Relaxed structures from a DFT study of SiH3 adsorbed on Ru/Si-terminated CsCl-type RuSi(110) precovered with 14.4 Si per nm²

They can include metastable forms and reference structures, such as a clean host or a free molecule. Learned potentials proposed many of the starting structures, and made any amorphous part.

A slab (H3Ru32Si47), relaxed in rev-vdW-DF2 with the first 32 atoms held:
82
Lattice="10.1525 0 0 -3.3842 9.5719 0 0 0 25" pbc="T T F"
Ru 0.846 1.196 6
Si 3.384 1.196 6
Ru 5.922 1.196 6
Si 8.46 1.196 6
Si 0 3.59 6
Ru 2.538 3.59 6
Si 5.076 3.59 6
Ru 7.614 3.59 6
Ru -0.846 5.982 6
Si 1.692 5.982 6
Ru 4.23 5.982 6
Si 6.768 5.982 6
Si -1.692 8.375 6
Ru 0.846 8.375 6
Si 3.384 8.375 6
Ru 5.922 8.375 6
Si 0 0 8.072
Ru 2.538 0 8.072
Si 5.076 0 8.072
Ru 7.614 0 8.072
Ru -0.846 2.393 8.072
Si 1.692 2.393 8.072
Ru 4.23 2.393 8.072
Si 6.768 2.393 8.072
Si -1.692 4.786 8.072
Ru 0.846 4.786 8.072
Si 3.384 4.786 8.072
Ru 5.922 4.786 8.072
Ru -2.538 7.179 8.072
Si 0 7.179 8.072
Ru 2.538 7.179 8.072
Si 5.076 7.179 8.072
Ru 0.842 1.199 10.145
Si 3.412 1.235 10.12
Ru 5.913 1.195 10.147
Ru 2.537 3.597 10.132
Si 5.094 3.617 10.133
Ru 7.615 3.585 10.131
Ru 4.243 5.977 10.144
Si 6.803 6.019 10.144
Ru 0.833 8.375 10.116
Si 8.438 1.144 10.181
Si -0.026 3.54 10.169
Si 1.663 5.93 10.156
Ru -0.861 5.982 10.164
Si 3.357 8.324 10.156
Si -1.689 8.392 10.155
Ru 5.94 8.37 10.151
Si 6.724 2.426 12.137
Si -0.044 7.232 12.134
Si 0.045 0.04 12.249
Ru 2.622 0.153 12.19
Ru 9.14 2.241 12.235
Si 1.703 2.378 12.172
Ru 4.291 2.542 12.22
Ru 0.75 4.603 12.222
Si -1.673 4.735 12.194
Si 3.409 4.815 12.223
Ru 6.017 4.919 12.209
Ru 2.372 7.031 12.177
Si 5.084 7.145 12.173
Ru 4.133 9.378 12.205
Si 1.718 9.531 12.161
Ru -2.471 7.357 12.322
Si 3.958 0.937 14.245
Si 7.369 5.717 14.301
Si -0.828 8.494 14.333
Si 6.277 0.125 14.432
Si 7.677 2.017 14.407
Si 6.007 3.777 14.439
Si 3.187 6.042 14.442
Si 0.941 6.819 14.365
Si 4.513 8.012 14.431
Si -0.237 1.22 14.515
Si 1.091 3.177 14.458
Si 3.616 3.42 14.503
Si -0.456 4.932 14.454
Si 6.947 8.199 14.857
Si 7.092 7.749 17.171
H -1.806 6.988 17.468
H 5.913 6.944 17.626
H -3.026 9.032 17.947

A slab (H3Ru32Si47), relaxed in rev-vdW-DF2 with the first 32 atoms held:
82
Lattice="10.1525 0 0 -3.3842 9.5719 0 0 0 25" pbc="T T F"
Ru 0.846 1.196 6
Si 3.384 1.196 6
Ru 5.922 1.196 6
Si 8.46 1.196 6
Si 0 3.59 6
Ru 2.538 3.59 6
Si 5.076 3.59 6
Ru 7.614 3.59 6
Ru -0.846 5.982 6
Si 1.692 5.982 6
Ru 4.23 5.982 6
Si 6.768 5.982 6
Si -1.692 8.375 6
Ru 0.846 8.375 6
Si 3.384 8.375 6
Ru 5.922 8.375 6
Si 0 0 8.072
Ru 2.538 0 8.072
Si 5.076 0 8.072
Ru 7.614 0 8.072
Ru -0.846 2.393 8.072
Si 1.692 2.393 8.072
Ru 4.23 2.393 8.072
Si 6.768 2.393 8.072
Si -1.692 4.786 8.072
Ru 0.846 4.786 8.072
Si 3.384 4.786 8.072
Ru 5.922 4.786 8.072
Ru -2.538 7.179 8.072
Si 0 7.179 8.072
Ru 2.538 7.179 8.072
Si 5.076 7.179 8.072
Si 3.417 1.237 10.132
Ru 5.912 1.185 10.147
Ru 2.539 3.589 10.123
Si 5.102 3.624 10.135
Ru 7.607 3.578 10.127
Ru 4.221 5.984 10.144
Si 3.363 8.329 10.147
Si -1.674 8.407 10.14
Ru 0.838 8.367 10.12
Ru 5.936 8.37 10.12
Si 8.429 1.15 10.176
Ru 0.839 1.199 10.154
Si -0.021 3.543 10.166
Si 1.66 5.935 10.168
Ru -0.863 5.976 10.164
Si 6.786 6.007 10.168
Si 0.022 0.048 12.222
Ru 2.645 0.139 12.193
Ru 9.139 2.266 12.23
Si 1.702 2.372 12.195
Si 6.713 2.421 12.185
Ru 4.295 2.556 12.204
Ru 0.778 4.603 12.213
Si -1.655 4.727 12.182
Si 3.406 4.817 12.209
Ru 6.03 4.931 12.2
Ru 2.39 7.046 12.21
Si -0.042 7.227 12.155
Si 5.091 7.151 12.187
Ru -2.482 7.357 12.244
Ru 4.165 9.38 12.186
Si 1.739 9.525 12.175
Si 7.515 5.826 14.211
Si 4.143 1.084 14.264
Si 6.446 0.309 14.399
Si -0.344 5.004 14.443
Si 3.253 6.149 14.438
Si 0.996 6.934 14.42
Si -0.159 1.381 14.455
Si 7.763 2.265 14.48
Si 1.289 3.304 14.499
Si 3.879 3.624 14.452
Si 4.598 8.106 14.468
Si 7.118 8.357 14.511
Si -0.63 8.746 14.482
Si 6.226 4.049 15.108
Si 6.318 4.502 17.417
H 5.41 5.656 17.714
H 7.71 4.866 17.831
H 5.861 3.324 18.221

A slab (H3Ru32Si47), relaxed in rev-vdW-DF2 with the first 32 atoms held:
82
Lattice="10.1525 0 0 -3.3842 9.5719 0 0 0 25" pbc="T T F"
Ru 0.846 1.196 6
Si 3.384 1.196 6
Ru 5.922 1.196 6
Si 8.46 1.196 6
Si 0 3.59 6
Ru 2.538 3.59 6
Si 5.076 3.59 6
Ru 7.614 3.59 6
Ru -0.846 5.982 6
Si 1.692 5.982 6
Ru 4.23 5.982 6
Si 6.768 5.982 6
Si -1.692 8.375 6
Ru 0.846 8.375 6
Si 3.384 8.375 6
Ru 5.922 8.375 6
Si 0 0 8.072
Ru 2.538 0 8.072
Si 5.076 0 8.072
Ru 7.614 0 8.072
Ru -0.846 2.393 8.072
Si 1.692 2.393 8.072
Ru 4.23 2.393 8.072
Si 6.768 2.393 8.072
Si -1.692 4.786 8.072
Ru 0.846 4.786 8.072
Si 3.384 4.786 8.072
Ru 5.922 4.786 8.072
Ru -2.538 7.179 8.072
Si 0 7.179 8.072
Ru 2.538 7.179 8.072
Si 5.076 7.179 8.072
Ru 0.859 1.204 10.149
Si 3.415 1.226 10.145
Si 8.437 1.15 10.147
Si 5.083 3.611 10.133
Ru 7.596 3.591 10.124
Si 6.797 6.03 10.118
Si -1.673 8.41 10.135
Ru 0.838 8.378 10.128
Ru 5.923 8.386 10.138
Ru 5.903 1.195 10.161
Si -0.011 3.547 10.153
Ru 2.558 3.591 10.162
Si 1.668 5.934 10.175
Ru -0.854 5.985 10.158
Ru 4.244 5.98 10.153
Si 3.356 8.323 10.161
Si 6.765 2.371 12.108
Si -1.641 4.712 12.121
Si 0.012 0.036 12.163
Ru 2.637 0.129 12.23
Ru 9.153 2.249 12.202
Si 1.729 2.367 12.179
Ru 0.763 4.598 12.231
Ru 6.048 4.97 12.226
Ru 2.373 7.046 12.21
Si -0.056 7.247 12.158
Si 5.048 7.154 12.184
Ru -2.484 7.337 12.24
Ru 4.129 9.392 12.224
Si 1.708 9.525 12.191
Ru 4.361 2.598 12.316
Si 3.417 4.832 12.271
Si 5.927 3.617 14.233
Si 7.378 5.75 14.153
Si 4.053 0.995 14.371
Si -0.153 1.33 14.411
Si 7.76 2.079 14.413
Si 1.163 3.261 14.441
Si 0.931 6.81 14.403
Si 7.089 8.479 14.432
Si 6.366 0.191 14.466
Si -0.469 4.932 14.457
Si 3.196 6.072 14.48
Si 4.552 8.028 14.478
Si -0.652 8.646 14.524
Si 3.603 3.391 14.64
Si 6.907 5.872 16.482
H 5.469 6.141 16.793
H 7.304 4.556 17.077
H -2.399 6.938 17.11

A slab (H3Ru32Si47), relaxed in rev-vdW-DF2 with the first 32 atoms held:
82
Lattice="10.1525 0 0 -3.3842 9.5719 0 0 0 25" pbc="T T F"
Ru 0.846 1.196 6
Si 3.384 1.196 6
Ru 5.922 1.196 6
Si 8.46 1.196 6
Si 0 3.59 6
Ru 2.538 3.59 6
Si 5.076 3.59 6
Ru 7.614 3.59 6
Ru -0.846 5.982 6
Si 1.692 5.982 6
Ru 4.23 5.982 6
Si 6.768 5.982 6
Si -1.692 8.375 6
Ru 0.846 8.375 6
Si 3.384 8.375 6
Ru 5.922 8.375 6
Si 0 0 8.072
Ru 2.538 0 8.072
Si 5.076 0 8.072
Ru 7.614 0 8.072
Ru -0.846 2.393 8.072
Si 1.692 2.393 8.072
Ru 4.23 2.393 8.072
Si 6.768 2.393 8.072
Si -1.692 4.786 8.072
Ru 0.846 4.786 8.072
Si 3.384 4.786 8.072
Ru 5.922 4.786 8.072
Ru -2.538 7.179 8.072
Si 0 7.179 8.072
Ru 2.538 7.179 8.072
Si 5.076 7.179 8.072
Ru 0.867 1.164 10.127
Si 3.368 1.186 10.131
Si 8.489 1.218 10.149
Si 0.038 3.63 10.138
Si 5.062 3.565 10.126
Ru 7.6 3.609 10.119
Si -1.71 8.341 10.117
Ru 0.848 8.389 10.124
Ru 5.91 1.22 10.162
Ru 2.538 3.58 10.155
Ru -0.854 5.999 10.151
Si 1.727 6.022 10.171
Ru 4.231 5.978 10.163
Si 6.761 5.953 10.154
Si 3.417 8.406 10.176
Ru 5.925 8.353 10.159
Si 5.032 0.034 12.105
Ru -0.773 2.534 12.106
Ru 7.723 0.135 12.213
Si 1.653 2.353 12.225
Si 6.852 2.428 12.187
Ru 5.808 4.663 12.224
Si -1.605 4.769 12.197
Si 3.403 4.774 12.184
Ru 0.941 4.932 12.212
Si 0.036 7.177 12.166
Ru 2.59 7.376 12.228
Ru -0.957 9.439 12.208
Si -3.366 9.546 12.176
Ru 4.093 2.285 12.305
Ru 7.51 7.027 12.295
Si 5.057 7.159 12.261
Si 3.62 0.449 14.326
Si 5.497 3.2 14.28
Si 7.037 5.238 14.287
Si -1.181 7.989 14.281
Si 9.303 0.49 14.421
Si 7.103 1.302 14.435
Si 0.292 2.558 14.384
Si 2.461 5.228 14.413
Si 0.258 5.992 14.431
Si 2.427 8.917 14.356
Si 2.949 2.767 14.545
Si 3.906 7.077 14.505
Si 6.542 7.574 14.577
Si -1.127 4.306 15.283
Si -1.429 4.34 17.615
H 7.746 3.285 18.026
H -1.948 5.67 18.062
H -0.123 4.069 18.291
